the gas-phase dissociation P(vinyl)3 → P(vinyl)2 + C2H3 was studied in r2SCAN-D4//ωB97X-D3(BJ) (remark: not checked against measurements), where its BDE(0 K) equals 2.77 eV. Within r2SCAN-D4//ωB97X-D3(BJ), the gas-phase dissociation FeH(CO)2 → FeH(CO) + CO (remark: not checked against measurements; a ground state's spin is unsure) is found to have a BDE(0 K) of 0.96 eV. the reaction InCl<sub>3</sub>(NH<sub>3</sub>)(g) → InCl<sub>3</sub>(g) + NH<sub>3</sub>(g) was studied in ωB97M-V//ωB97X-D3(BJ) (remark: not checked against measurements), where its BDE(0 K) equals 1.23 eV. gas-phase InH<sub>2</sub>I fragmenting into InHI and atomic hydrogen was studied in ωB97M-V//ωB97X-D3(BJ) (remark: not checked against measurements), where its BDE(0 K) equals 2.91 eV. the gas-phase atomization of NbI to Nb + I was studied in ωB97M-V//ωB97X-D3(BJ) (remark: not checked against measurements; includes a large, rough spin-orbit shift), where its BDE(0 K) equals 3.10 eV. Within B2GP-PLYP-D3(BJ)//ωB97X-D3(BJ), gas-phase AgCl(NH<sub>3</sub>) fragmenting into Ag(NH<sub>3</sub>) and atomic chlorine (remark: not checked against measurements) is found to have a BDE(0 K) of 4.15 eV. Within r2SCAN-D4//ωB97X-D3(BJ), gas-phase Cl<sub>2</sub>O fragmenting into ClO and atomic chlorine (remark: not checked against measurements) is found to have a BDE(0 K) of 1.33 eV. Within CCSD(T)//ωB97X-D3(BJ), gas-phase InCl<sub>3</sub>(NH<sub>3</sub>) fragmenting into InCl<sub>2</sub>(NH<sub>3</sub>) and atomic chlorine (remark: not checked against measurements) is found to have a BDE(0 K) of 4.03 eV. gas-phase BiI<sub>3</sub> fragmenting into BiI<sub>2</sub> and atomic iodine was studied in PBE0-D3(BJ)//ωB97X-D3(BJ) (remark: not checked against measurements), where its BDE(0 K) equals 1.98 eV. Within PBE0-D3(BJ)//ωB97X-D3(BJ), the gas-phase dissociation FeCpCl(CO) → FeCl(CO) + Cp (remark: not checked against measurements; a ground state's spin is unsure) is found to have a BDE(0 K) of 2.37 eV. Within B2GP-PLYP-D3(BJ)//ωB97X-D3(BJ), gas-phase SiF<sub>3</sub>(NiPr<sub>2</sub>) fragmenting into SiF<sub>2</sub>(NiPr<sub>2</sub>) and atomic fluorine (remark: not checked against measurements) is found to have a BDE(0 K) of 6.95 eV. the gas-phase dissociation ReO2Me → ReO2 + CH3 was studied in r2SCAN-D4//ωB97X-D3(BJ) (remark: not checked against measurements), where its BDE(0 K) equals 3.28 eV. the gas-phase dissociation SnCp → Sn + Cp was studied in ωB97M-V//ωB97X-D3(BJ) (remark: not checked against measurements; an atom's spin-orbit lowering may be too small), where its BDE(0 K) equals 2.32 eV. gas-phase VO(OH)<sub>3</sub> fragmenting into V(OH)<sub>3</sub> and atomic oxygen was studied in B2GP-PLYP-D3(BJ)//ωB97X-D3(BJ) (remark: not checked against measurements), where its BDE(0 K) equals 6.79 eV. the RhCl₂ + NH₂ dissociation channel of the isolated RhCl₂(NH₂) molecule was studied in B2GP-PLYP-D3(BJ)//ωB97X-D3(BJ) (remark: not checked against measurements; a ground state's spin is unsure), where its BDE(0 K) equals 2.47 eV. the reaction Al(OAc)<sub>2</sub>(g) → Al(OAc)(g) + OAc(g) was studied in ωB97M-V//ωB97X-D3(BJ) (remark: not checked against measurements), where its BDE(0 K) equals 3.72 eV. Within r2SCAN-D4//ωB97X-D3(BJ), the gas-phase dissociation CaMe2 → CaMe + CH3 (remark: not checked against measurements) is found to have a BDE(0 K) of 1.92 eV. Within CCSD(T)//ωB97X-D3(BJ), gas-phase WHCl fragmenting into WCl and atomic hydrogen (remark: not checked against measurements) is found to have a BDE(0 K) of 2.96 eV. Within r2SCAN-D4//ωB97X-D3(BJ), the reaction GeF<sub>2</sub>(OH)<sub>2</sub>(g) → GeF<sub>2</sub>(OH)(g) + OH(g) (remark: not checked against measurements) is found to have a BDE(0 K) of 4.23 eV. Within PBE0-D3(BJ)//ωB97X-D3(BJ), gas-phase OsOF<sub>4</sub> fragmenting into OsOF<sub>3</sub> and atomic fluorine (remark: not checked against measurements) is found to have a BDE(0 K) of 3.65 eV. Within PBE0-D3(BJ)//ωB97X-D3(BJ), gas-phase ScCl<sub>3</sub>(CO) fragmenting into ScCl<sub>2</sub>(CO) and atomic chlorine (remark: not checked against measurements) is found to have a BDE(0 K) of 4.61 eV. the reaction CF<sub>3</sub>CH<sub>2</sub>CH<sub>3</sub>(g) → CF<sub>3</sub>(g) + C<sub>2</sub>H<sub>5</sub>(g) (parent molecule: 1,1,1-trifluoropropane) was studied in r2SCAN-D4//ωB97X-D3(BJ) (remark: not checked against measurements), where its BDE(0 K) equals 3.93 eV. Within ωB97M-V//ωB97X-D3(BJ), the gas-phase dissociation Zr(SiMe3)Cl3 → ZrCl3 + SiMe3 (remark: not checked against measurements) is found to have a BDE(0 K) of 2.43 eV. Within CCSD(T)//ωB97X-D3(BJ), gas-phase GeHF<sub>3</sub> fragmenting into GeF<sub>3</sub> and atomic hydrogen (remark: not checked against measurements) is found to have a BDE(0 K) of 3.73 eV. the gas-phase dissociation Sb(OMe)3 → Sb(OMe)2 + OCH3 was studied in CCSD(T)//ωB97X-D3(BJ) (remark: not checked against measurements), where its BDE(0 K) equals 3.36 eV. gas-phase RhOF<sub>2</sub> fragmenting into RhF<sub>2</sub> and atomic oxygen was studied in CCSD(T)//ωB97X-D3(BJ) (remark: not checked against measurements; some of this molecule's thresholds have a large triples correction), where its BDE(0 K) equals 3.27 eV. Within B2GP-PLYP-D3(BJ)//ωB97X-D3(BJ), the gas-phase dissociation Me2NNH2 → CH3NNH2 + CH3 (parent molecule: 1,1-dimethylhydrazine) (remark: not checked against measurements) is found to have a BDE(0 K) of 2.60 eV. Within B2GP-PLYP-D3(BJ)//ωB97X-D3(BJ), the gas-phase dissociation InMe2(iPr) → InMe(iPr) + CH3 (remark: not checked against measurements) is found to have a BDE(0 K) of 2.58 eV. the reaction SiH<sub>2</sub>(AsH<sub>3</sub>)(g) → SiH<sub>2</sub>(g) + AsH<sub>3</sub>(g) was studied in r2SCAN-D4//ωB97X-D3(BJ) (remark: not checked against measurements), where its BDE(0 K) equals 0.97 eV. Within r2SCAN-D4//ωB97X-D3(BJ), the gas-phase dissociation InF(NH2) → In(NH2) + F (remark: not checked against measurements) is found to have a BDE(0 K) of 3.34 eV. the gas-phase dissociation MgCpBr → MgBr + Cp was studied in ωB97M-V//ωB97X-D3(BJ) (remark: not checked against measurements), where its BDE(0 K) equals 3.62 eV. Within ωB97M-V//ωB97X-D3(BJ), the gas-phase dissociation YH(OMe)2 → Y(OMe)2 + H (remark: not checked against measurements) is found to have a BDE(0 K) of 3.03 eV.